Simulation summary

RPBE ΔSCF on r2SCAN+rVV10 geometries gives a C atom (bonded to 3 H and N; one of 4 alike) of intact adsorbed SiMe2(NMe2)2 on bare TiN (100) substrate (0.86 nm⁻² coverage) (remark: not checked against measurements; the hole is probably overscreened in this small cell) a vacuum-referenced C 1s binding-energy shift (work function of the adsorbate-free surface added) vs. gas-phase SiMe2(NMe2)2 (C bonded to 3 H and N) of -1.36 eV. r2SCAN ΔSCF gives an O atom (bonded to 1 Si at 1.65 Å and 1 Ta at 1.92 Å with an angle of 156°; 2.2 Å into the amorphous SiO2 from the electrode's outer plane) in a stack of a-SiO2 between two TaN(001) contacts (4.0 extra O/nm²) (remark: atoms' shifts narrowly missed their lab check; one small model of the interface; the oxide's binding energies are probably too high) an O 1s core-electron binding energy (CEBE) from the Fermi level, with one-line calibration to experiment of 531.16 eV.